Formula & Case & Method & Remark & Al 2p3/2 binding energy (referenced to the vacuum level of the adsorbate-free surface, calibrated to one measured line) [eV] \\
\hline
bare α-Al2O3(0001) & surface Al atom (bonded to 3 O, and to Cl of the adsorbate; 0.5 Å above the adsorbate-free surface's top heavy atom; one of 2 alike) beside the adsorbed product of the step HfCl3* → HfCl2* + Cl* (earlier: HfCl4 dissociates at its bond to Cl), coverage 0.73 per nm² & PBEsol ΔSCF on r2SCAN+rVV10 geometries & its lab check passed, but had no case like this; its calibration, in a metal, may not carry over; the product may have lower forms & 77.87 \\